Crystal, Theory, Minimum Zn-I distance from the central atom to a ligand [angstrom], Longest zinc-iodine distance from centre to ligand [angstrom], IAO charge on the central Zn [e], Bader charge of the central Zn atom [e], Internuclear distance between the central atoms [angstrom]
gaseous [ZnI2]2, PBE0-D3(BJ), 2.427, 2.607, 1.19, 0.82, 3.350